Calculated properties

compound, system, theory, remark, "transition-state energy relative to that on the clean surface, both referenced to the gas phase [eV]"
reaction chd* → cyclo[CH2CHCHCHCHCH]* + H* on Rh(111) precovered with 1.9 (MeCp) per nm², "1.57 nm² cell, chd: 1,3-cyclohexadiene", rev-vdW-DF2, this method missed its lab check on clean surfaces' barriers; the saddle is mainly another motion than the bond's breaking; the clean surface's cell may differ in width; the clean surface's value is doubtful, 0.33
HCHO* → CH2* + O* on acac-precovered Mo(110) (2.3 acac/nm²), "1.75 nm² cell, acac: acetylacetonate", optB88-vdW//rev-vdW-DF2, the same calculation in rev-vdW-DF2 missed its lab check on clean surfaces' barriers; the layer has a lower arrangement that the search missed; the clean surface's cell may differ in width, 0.65